{"compound": "film of Ir(110) on trigonal La2O3(0001)", "method": "r²SCAN+rVV10", "shortest distance across [Å]": 2.06, "interface dipole [eV]": 1.23}
{"compound": "film of CoSn2(101) on InF3(10-14)", "method": "r²SCAN+rVV10", "shortest distance across [Å]": 1.95, "interface dipole [eV]": -2.55}
{"compound": "film of YSi(111) on ZnF2(110)", "method": "r²SCAN+rVV10", "shortest distance across [Å]": 2.25, "interface dipole [eV]": -0.843}
{"compound": "film of In(101) on LaRhO3(110)", "method": "r²SCAN+rVV10", "shortest distance across [Å]": 2.16, "interface dipole [eV]": 0.748}
{"compound": "Fm-3m Al(111) on P21 Te2O5(001)", "method": "r²SCAN+rVV10", "shortest distance across [Å]": 1.80, "interface dipole [eV]": -1.89}
{"compound": "Fm-3m Co2FeAl(110) on Fd-3m ZnAl2O4(110)", "method": "r²SCAN+rVV10", "shortest distance across [Å]": 1.86, "interface dipole [eV]": -0.192}
{"compound": "film of Cu(110) on Cs2GeF6(110)", "method": "r²SCAN+rVV10", "shortest distance across [Å]": 2.17, "interface dipole [eV]": 0.978}
{"compound": "film of Ti(10-10) on rhombohedral Al2O3(01-12), fit 2", "method": "r²SCAN+rVV10", "shortest distance across [Å]": 1.94, "interface dipole [eV]": 0.626}